Computed values

Formula	System	Method	Remark	Result
bare Ru(0001) slab	C atom (bonded to 3 H and C; C-C 1.50 Å; one of 3 alike) of intact adsorbed Si(OEt)4, surface concentration Γ = 0.99 nm⁻²	r2SCAN on r2SCAN+rVV10 geometries	the hole is probably overscreened in this small cell	atoms-in-molecules (AIM) charge on C with the core vacancy present and its charge counted -1.12 e; Bader electron gain ΔN of the adsorbate in response to core ionization (overestimates the transferred charge) 0.44
4H-SiC	(F(i)–F(i)) defect complex, 4H, q = 0	DFT (r2SCAN)	-	net atomic charge from Bader analysis for one C atom 2.8 Å from the center of the defect -2.68 e; average Bader charge of 2 C atoms 3.0 Å from the defect center -2.69 e; average Bader charge of 2 C atoms 3.2 Å from the defect center -2.71 e; net atomic charge from Bader analysis for one C atom 3.5 Å from the center of the defect -2.70 e; net atomic charge from Bader analysis for one C atom 3.6 Å from the center of the defect -2.70 e
a-SiO2 functionalized with OH at 4.1 groups/nm²	C atom (in a molecule with no bond to the surface; bonded to 3 H and N; one of 2 alike) of intact adsorbed HNMe2, surface concentration Γ = 0.69 nm⁻²	r2SCAN on r2SCAN+rVV10 geometries	one small patch, and a learned potential made the glass; the surface is metastable, as it has a lower form; at best metastable, as a reacted form is lower	Bader charge on C in the ground state 0.28 e; atoms-in-molecules (AIM) charge on C with the core vacancy present and its charge counted -0.77 e; Bader electron gain ΔN of the adsorbate in response to core ionization (overestimates the transferred charge) 0.08; difference between the highest and lowest initial-state C 1s shifts of like atoms 0.19 eV
bare Si(100) p(2×2) surface with tilted dimers	C atom (in C6H15O3Si; bonded to H, O and C, and to Si of the surface) of reacted Si(OEt)4 (split into C6H15O3Si (on Si) and C2H5O (on Si)), surface concentration Γ = 0.85 nm⁻²	r2SCAN on r2SCAN+rVV10 geometries	other products may be lower	Bader charge on C in the ground state -0.13 e; atoms-in-molecules (AIM) charge on C with the core vacancy present and its charge counted -0.80 e; Bader electron gain ΔN of the adsorbate in response to core ionization (overestimates the transferred charge) 0.29
p(2×1)-O/Mo(110) (0.5 ML, threefold hollow)	C atom (in C4H10Al; bonded to 3 H and C; one of 2 alike) of reacted AlEt3 (split into C4H10Al (on O) and C2H5 (on Mo)), surface concentration Γ = 0.89 nm⁻²	r2SCAN on r2SCAN+rVV10 geometries	other products may be lower	Bader charge on C in the ground state -0.01 e; atoms-in-molecules (AIM) charge on C with the core vacancy present and its charge counted -1.08 e; Bader electron gain ΔN of the adsorbate in response to core ionization (overestimates the transferred charge) 0.31
HfO2(-111) (monoclinic, clean surface)	C atom (bonded to 2 H, C and S) of intact adsorbed EtSH, surface concentration Γ = 0.76 nm⁻²	r2SCAN on r2SCAN+rVV10 geometries	at best metastable, as a reacted form is lower	Bader charge on C in the ground state 0.01 e; atoms-in-molecules (AIM) charge on C with the core vacancy present and its charge counted -1.04 e; Bader electron gain ΔN of the adsorbate in response to core ionization (overestimates the transferred charge) 0.17
Ir(111), with a quarter layer of O in fcc hollows (2×2)	C atom (in C9H15Pt; bonded to 3 H and Pt; 5.4 Å above the adsorbate-free surface's top heavy atom) of the adsorbed product of the step Pt(MeCp)Me3 → C9H15Pt* + H* (Pt(MeCp)Me3 dissociates at a C-H bond of the ring's methyl), coverage 0.98 per nm²	r2SCAN on r2SCAN+rVV10 geometries	the product may have lower forms; a charge-transfer final state, so the main line may lie higher	atoms-in-molecules (AIM) charge on C with the core vacancy present and its charge counted -1.04 e; Bader electron gain ΔN of the adsorbate in response to core ionization (overestimates the transferred charge) 0.82